formula & space group & system & functional & remark & theoretical VBM–CBM gap [eV] & lab value \\
\hline
IrCu3Al6 & P3m1 & (11-20) surface, 4.1 Å film & DFT (PBEsol) & - & 0.00 & - \\
ThIrAl(101̄0) surface & P6̄2m, #189 & t_film = 12.3 Å & hybrid DFT (HSE06) & - & 0.00 & - \\
Ca2LaN2 & R-3m & (11-20) surface, 3.7 Å film & TASK & - & 0.00 & - \\
Sc2ZnN & Cmcm & (001) surface, 13.3 Å film & hybrid DFT (HSE06) & - & 0.00 & - \\
BaHfSe₃(001) surface & Cmcm, #63 & t_film = 13.0 Å & hybrid DFT (HSE06) & - & 1.48 & - \\
WMo4S5Se5 & Cm & - & HSE06+D3(BJ) & - & 1.45 & - \\
Ba₄SbTe₂Cl(100) surface & I4/mmm, #139 & t_film = 6.9 Å & N12 & - & 1.00 & - \\
Ta₂Al & I4₁/amd, #141 & - & r2SCAN+SOC & - & 0.00 & Ta2Al (P42/mnm): band gap 0 eV (metallic, no gap) \\
Ta2Nb2CrN5 & I4mm & (110) surface, 6.5 Å film & BEEF-vdW & not the ground state & 0.00 & - \\
Pb₃CdSnTe₅ & Cm, #8 & - & DFT (r2SCAN) & - & 0.51 & - \\
Ge₄C & R3̄m, #166 & - & hybrid DFT (HSE06) & - & 0.00 & - \\
CuGaGe(110) surface & F4̄3m, #216 & t_film = 10.2 Å & hybrid DFT (HSE06) & - & 0.00 & - \\
Rb4PtAs2 & C2/m & - & DFT (PBEsol) & - & 0.00 & - \\
orthorhombic TlO₄Cl(100) surface & - & t_film = 9.3 Å & HISS & - & 6.90 & - \\
Mg4PdZn2 & R-3m & (0001) surface, 7.2 Å film & DFT-LDA & - & 0.00 & - \\
ScCuSnS₃(110) surface & Cmc2₁, #36 & t_film = 10.8 Å & DFT (PBEsol) & - & 1.16 & - \\